Simulation summary

the gas-phase dissociation TaEtCl3⁺ (rearranged) → TaCl3 + C2H5⁺ was studied in ωB97M-V//ωB97X-D3(BJ) (remark: not checked against measurements; a ground state's spin is unsure; spin-contaminated), where its dissociation energy at 0 K equals 3.90 eV.